DFT results

Within HISS, a freestanding sheet of InGaSTe (remark: doubtful) is found to have an E_vac − E_CBM of 4.06 eV. Within N12-SX, the (110) facet of Hf3ZrPd2 [P4mm, No. 99] (9.3 Å film) is found to have a work function of 3.56 eV. Fe substituting for Co (site 2 of 2) in RhCo2Ni3Al6 [Amm2] (1 in 4) was studied in HSE, where its energy of substitution equals 0.83 eV. Scandium at the copper position in Cu3AsS4 [P-43m, No. 215] (1 in 12) was studied in r²SCAN, where its D(E) averaged from about 0.4 eV below to about 0.4 eV above EF equals 0.332 states/eV per atom. The (100) facet of YRuSn3 [I4mm, No. 107] (4.7 Å film) was studied in r²SCAN, where its average nearest-neighbor distance ⟨dNN⟩ equals 2.698 Å. Within GGA-PBEsol, lead at the europium position in KEuPdO3 [C2/m, No. 12] (1 in 6) is found to have an a of 13.08 Å, a unit-cell edge length b of 3.890 Å, a cell parameter along the c axis of 7.340 Å, an average bond length at the dopant site (7 nearest neighbors) of 2.468 Å and a volumetric strain based on volume per atom of 0.590 %. Hafnium at the niobium position in NbMo [Pm-3m, No. 221] (25% Hf) was studied in r²SCAN, where its a equals 3.237 Å, its average bond length at the dopant site (8 nearest neighbors) equals 2.803 Å and its volumetric strain based on volume per atom equals 1.632 %. CsRbMn2Br6 [P-6m2] was studied in WC (remark: not the ground state), where its magnetization M equals 1.00 μB/atom.